Simulation summary

| compound | symmetry | functional | energy of mixing from HfZr3N4 and HfZr3C4 in the I4/mmm structure [meV/atom] |
|---|---|---|---|
| monoclinic HfZr$_3$C$_3$N | C2/m, No. 12 | PET-MAD-S 1.6 (machine-learned potential) | -53.56 |